Zr4GeSn3 (P-43m) by r2SCAN -> heat of formation 0.41 eV atom⁻¹
Au2HfCl2Br4 (C2/m) by PBEsol -> heat of formation -0.89 eV atom⁻¹
Al4P3As (R-3m) by optB88-vdW (remark: doubtful: it includes the strain energy of another functional's geometry) -> heat of formation -0.37 eV atom⁻¹
Sc3Pd2Ni (P4/mmm) by r2SCAN -> heat of formation -0.78 eV atom⁻¹
spinel magnesium scandium selenide by PBEsol -> heat of formation -1.57 eV atom⁻¹
Ga3InAs2Sb2 (Pmm2) by r2SCAN -> heat of formation -0.29 eV atom⁻¹
Pb3Si5 (R3m) by MS-PBEl -> heat of formation 0.46 eV atom⁻¹
YPt2Al (P63/mmc) by PBEsol -> heat of formation -1.17 eV atom⁻¹
K2Li4BiAs (Pmm2) by PBEsol+D3 -> heat of formation -0.57 eV atom⁻¹
In2Sn2IBr5 (Cm) by HSE06 -> heat of formation -0.77 eV atom⁻¹
TaRuCoCu (F-43m) by r2SCAN -> heat of formation -0.03 eV atom⁻¹
Nb6NiGa (Pm-3) by LDA (remark: doubtful: it includes the strain energy of another functional's geometry) -> heat of formation -0.11 eV atom⁻¹
RbC2O2 (C2/m) by r2SCAN (remark: doubtful: it relaxed to a cell whose proportions differ from the given one's by over 8%) -> heat of formation -1.15 eV atom⁻¹
Rb2Mg2AsBi (P4mm) by r2SCAN -> heat of formation -0.70 eV atom⁻¹
SnCu (P6/mmm) by PBEsol -> heat of formation 0.04 eV atom⁻¹
Ga4PN3 (Pm-3m) by HSE06 -> heat of formation 0.37 eV atom⁻¹